DFT results

the product complex of the gas-phase ligand exchange SiBr4 + In(CH3)3 → SiBr3CH3 + In(CH3)2Br, singlet; ωB97X-D3(BJ); Si–Br distance (bond broken in the reaction): 4.08 angstrom; Mayer bond order (MBO) of the Si–Br bond cleaved during the reaction: 0.00; In–C distance (bond broken in the reaction): 4.80 angstrom; Mayer bond order (MBO) of the In–C bond cleaved during the reaction: 0.00; Si–C separation for the bond created by the reaction: 1.83 angstrom; Si–C Mayer BO (bond made in the reaction): 1.23
intermediate in the aqueous cleavage of the Si-Br bond of Si(SiH3)3-Br (a cluster model of silicon after a halogen's etch) by acid hydrolysis with H3O⁺, 4 further explicit waters, etchant at 1 mol/L, associative path; at this point: adduct; B3LYP-D4/C-PCM; Si–Br(leaving group) distance: 2.743 angstrom; interatomic distance between Si and O in the new bond: 1.929 angstrom; angle between the newly formed bond and the leaving-group bond: 178 °